First-principles data

compound, system, theory, remark, result
aqueous [Pt(C2H3N3)(H2O)3]²⁺, "square planar, singlet, ligand bound by 1 ring N, protonated at ring N; ligand, in any protonation state: 1,2,4-triazole", B3LYP-D4/C-PCM with 12 explicit outer waters, -, "Pt–N(ligand ring) bond length (mean) 1.992 angstrom; mean bond length ⟨Pt–Ow⟩ 2.046 angstrom; hydrogen-bond number NHB (donor: solute, acceptor: outer waters) 6; number of hydrogen bonds donated to the solute by outer-shell water molecules 1"
CH3-functionalized a-SiO2 with 4.1 Si-CH3 sites per nm², "Cl atom (in Cl3Si; bonded to Si; one of 3 alike) of reacted SiCl4 (split into Cl3Si (on O) and Cl (on Si)), coverage 0.69 × 10¹⁴ cm⁻²", PBEsol ΔSCF on r2SCAN+rVV10 geometries, "not checked against measurements; one small patch, and a learned potential made the glass; other products may be lower", Cl 2p3/2 core-level shift (CLS) from the line of Cl bound to Si in gas-phase SiCl4 -1.41 eV
gaseous Mo(tBu)Cl5, name: (tert-butyl)pentachloromolybdenum, PBE0-D3(BJ)//ωB97X-D3(BJ), not checked against measurements; lacks the spin-orbit correction; the neutral has a lower form, adiabatic electron affinity including structural rearrangement of the anion 3.99 eV
the gas-phase dissociation GeF2Br → GeF2 + Br, -, B2GP-PLYP-D3(BJ)//ωB97X-D3(BJ), not checked against measurements, "bond strength (BDE, 0 K) 1.08 eV"
polar Pca2₁ orthorhombic Hf0.5Zr0.5O2, "(111) film, -1% biaxial strain, Hf16Zr16O64 SQS cell, homogeneous polarization switching with polar and spacer layers interchanged", LDA, not checked against measurements, polarisation switching barrier 55.0 meV per formula unit; half the switched polarization along c 58.5 μC cm⁻²
wurtzite BeO, Li at the Be position, DD-RSH-CAM, a lower state may be missing; a further charge may be stable; this method missed its lab check, highest stable defect charge state 1 e; lowest stable charge state -1 e
"aqueous cleavage of the Ga-O bond of Ga(OH)2(H2O)-OSn(OH)3 (a cluster model of an oxide of In, Ga, Zn or Sn, such as IGZO or ITO) by OH⁻", "microsolvated by 3 additional H2O, c(etchant) = 1 mol/L, bond hydrolysis", ωB97M-V/SMD//B3LYP-D4, "this method missed its lab check; includes the metal's uptake of water; the metal may hold too few waters; forms with a further bridge, which can be much lower, were left out", relative electronic energy of the pre-reactive complex (separated reactants set to zero) -203.7 kJ/mol; transition-state electronic energy for Ga–O bond cleavage relative to separated reactants -179.9 kJ/mol; electronic energy ΔE of the product complex referenced to the free reactants -180.4 kJ/mol
Sc in place of Hf at the 180° domain wall on (010) in polar orthorhombic (Pca21) Hf0.5Zr0.5O2, "with the tetragonal pattern reversed and the polar layers in register, which is locally Pbca, cations ordered in planes that alternate along c, charge -1, defect at (0, 0, 0) of the non-polar parent's cell, one defect per 53 Å² of wall", r2SCAN on r2SCAN+rVV10 geometries, "not checked against measurements; uncorrected for its images' field, which can attract the wall", "E_bind (defect–wall, positive when attractive) 0.020 eV; absolute difference in defect energy between the two domains 0.000 eV"
aqueous cleavage of the Ge-O bond of GeH3-OH by H2O2 (keeping its O-O bond), "3 additional explicit water molecules, 1 M etchant, associative mechanism", ωB97M-V/C-PCM//B3LYP-D4, this method missed its lab check; the change with temperature is unreliable, "log10 k (Eyring, per bond, k in s⁻¹, 80 °C, 1 M etchant) -2.6"
Ca-Zr co-doped wurtzite AlN with 16.7% Ca and 16.7% Zr on the cation sites, "(0001) growth plane, +1% biaxial strain, disorder represented by a single quasi-random Al32Ca8Zr8N48 supercell", r2SCAN+rVV10, -, Al effective coordination number 3.9; average bond distance of Al to its bonded neighbors 1.918 angstrom; Ca effective coordination number 4.1; average bond distance of Ca to its bonded neighbors 2.292 angstrom; Zr effective coordination number 4.0; average bond distance of Zr to its bonded neighbors 2.074 angstrom
amorphous InGaZnO4 generated with a cooling rate of 3 K/ps, "O atom (bonded to 1 In and 2 Zn; 3.18 Å from the defect) at interstitial H (charge -1; as H on metal; nearest metals Zn at 1.7 Å, Ga at 1.8 Å, Ga at 3.0 Å, Zn at 3.3 Å and Ga at 3.3 Å)", r2SCAN, such values missed their lab check; a learned potential made the glass; usually not the lowest form at this charge; includes a lasting rearrangement of the glass, ¹⁷O quadrupolar coupling constant C_Q 3.88 MHz; asymmetry parameter of the nuclear quadrupole interaction 0.07
step in which adsorbed Co(C2H5)Cl and adsorbed H react to give adsorbed CoCl and adsorbed C2H6 on Al/Co-terminated CoAl(110), -, optB88-vdW//rev-vdW-DF2, this method puts whole depositions too far uphill; the program warned about an electronic state, ΔE_rxn (species adsorbed separately) -0.12 eV
interstitial H at the metastable form of the coincidence interface of C54 TiSi2(001) with N-terminated wurtzite AlN(000-1), "one solute atom per 0.79 nm², matched at 4:9 surface cells, rotated by 0.1°, AlN strained by 2.5% and 1.9%, with a the shortest axis and c the longest", RPBE, "the same calculation in r2SCAN missed its lab check; an idealized interface, with no sites tried inside the AlN; the clean interface may be only metastable; the conductor would break within itself first; includes a transfer of charge that parted faces wouldn't have", "change in Griffith work of interfacial separation per solute atom (Rice-Wang, negative if embrittling), solute on the AlN fracture surface -2.07 eV"
C3H2O4²⁻ coordination to aqueous [Cu(H2O)4]⁺ forming [Cu(C3H2O4)(H2O)2]⁻ with loss of 2 H2O, "ligand, in any protonation state: malonate", DLPNO-CCSD(T)/CBS//B3LYP-D4 plus ωB97M-V/SMD solvation with no outer waters, the same calculation in ωB97M-V/SMD missed its lab check; the method's mean absolute error on like measurements is 9.5 log units, log stability constant (log₁₀ K) at 25 °C 9.7
wurtzite ZnO with Li on 8.33% of the cation sites and Ga on 8.33% of the cation sites, "stress-free, one quasi-random Zn40Li4Ga4O48 cell", r2SCAN, not checked against measurements, "static dielectric constant in the c-plane, strain-clamped 8.88; clamped static relative permittivity along the c axis 9.95"
amorphous Si3N4 with 4.3 NH2 and 4.3 NH per nm², "reaction N-H* + Ru(EtCp)2 → N-Ru(EtCp)* + EtCpH (Ru(EtCp)2 = bis(ethylcyclopentadienyl)ruthenium) at a full inhibitor layer of butylamine (bound by BuNH2 → C4H11N*; 1.7 per nm²), 1.16 nm² cell", optB88-vdW//r2SCAN+rVV10, not checked against measurements; an unconfirmed saddle; its edge-sharing tetrahedra may be unusually reactive; one patch of a glass that a learned potential made; the slab has a lower form, "transition-state energy referenced to the reactants at infinite separation 1.08 eV; ΔE‡ (from the adsorbed state) 2.45 eV; transition-state destabilization by the inhibitor (positive if raised), inhibited minus uninhibited surface at their respective best sites -0.22 eV"
C11b MoSi2, N at the Si position, r2SCAN, not checked against measurements, "P_min, lowest principal value of the elastic dipole tensor Pij (P > 0 for expansion) -9.3 eV; median of the three elastic dipole tensor eigenvalues (positive when the crystal tends to expand) -9.3 eV; largest eigenvalue of the defect force-dipole tensor (positive when the defect expands the lattice) 14.0 eV"
AlN, "N antisite on the Al site, total spin moment of 2 μB in the -2 charge state and 1 μB in the -3 charge state, with a metastable structure in the -3 charge state", r2SCAN, -, "generalized coordinate change ΔQ, charge states -2/-3 2.53 amu^½ Å; largest shift in atomic position between the relaxed -2 and -3 charge states 0.53 angstrom"
a-InZnO (In:Zn = 1:2), "O atom (neighbours Zn at 1.99 Å (which has 4 O), Zn at 2.02 Å (4 O), Zn at 2.07 Å (4 O), In at 2.25 Å (5 O); 3.0 Å from the defect) at an O vacancy (charge +1; the missing O was bonded to 2 In and 1 Zn; nearest metals Zn at 1.7 Å, In at 1.8 Å, In at 2.3 Å, In at 3.3 Å and Zn at 3.6 Å)", HSE06 on r2SCAN geometries, not checked against measurements; a learned potential made the glass; this form is never the stable one in HSE06, oxygen-17 isotropic hyperfine coupling (HFC) -40.8 MHz; ¹⁷O hyperfine principal value (smallest in magnitude) -25.3 MHz; principal value of A(¹⁷O) with the second-largest magnitude -25.4 MHz; largest-magnitude principal component of the oxygen-17 hyperfine interaction -71.7 MHz
first intermediate in the aqueous cleavage of the Hf-O bond of Hf(OH)3-OZr(OH)3 (a cluster model of doped or mixed HfO2) by H3PO4, "3 further explicit waters, etchant at 1 mol/L, a path on which the metal first binds the new group; at this point: with the bond whole and a new group other than water on the metal", ωB97M-V/SMD//B3LYP-D4, -, Wiberg bond index of the Hf–O bond to the leaving group 0.76; charge of the central Hf in Knizia's intrinsic atomic orbital scheme 1.69 e; leaving O atom charge (IAO) -0.81 e
the aqueous cleavage of the Si-O bond of Si(OH)3-OSiF3 (a cluster model of SiO2) by HF2⁻, "3 further explicit waters, etchant at 1 mol/L, associative path", PBE0-D3(BJ)/SMD//B3LYP-D4, this method missed its lab check; the change with temperature is unreliable, "log10 k (Eyring, per bond, k in s⁻¹, 80 °C, 1 M etchant) 6.5"
tetragonal perovskite TiPbO3, As at the Pb position, DD-RSH-CAM, a lower state may be missing; this method missed its lab check on levels, FWHM at room temperature of the luminescence from hole capture by a centre of charge 0 0.73 eV
surface step Ti(C2H5)(CH3)Cl2* + H* → Ti(CH3)Cl2* + C2H6* on γ-TiAl(110) terminated by Al, -, optB88-vdW//rev-vdW-DF2, the same calculation in rev-vdW-DF2 missed its lab check; a much lower path may exist, transition-state energy relative to the separately adsorbed reactants 1.37 eV
4-layer MoS2 with AbA BcB CaC AcA stacking, "stacking listed bottom to top, anions in uppercase", rev-vdW-DF2, not checked against measurements, interlayer distance between the facing atomic planes of layers 1 and 2 from the bottom 3.018 angstrom; interlayer distance between the facing atomic planes of layers 2 and 3 from the bottom 3.016 angstrom; interlayer distance between the facing atomic planes of layers 3 and 4 from the bottom 3.041 angstrom